Computed values

clean Ni(111), ordered monolayer of the alkyne C10H18 (R-C≡CH → RCC* + ½ H2, R = octyl), coverage 5.5 molecules nm⁻², 2 per surface cell by optB88-vdW on rev-vdW-DF2 geometries (remark: not checked against measurements; uncertain by about 0.2 μB) → m_spin(coated FM slab) − m_spin(uncoated FM slab) -1.2 μB per molecule
clean Co(0001), ordered monolayer of the phosphonic acid C7H9O3P (R-PO(OH)2 → RPO3H* + ½ H2, R = benzyl), coverage 3.17 molecules nm⁻², 1 per surface cell by rev-vdW-DF2 (remark: not checked against measurements; uncertain by about 0.2 μB) → m_spin(coated FM slab) − m_spin(uncoated FM slab) 0.0 μB per molecule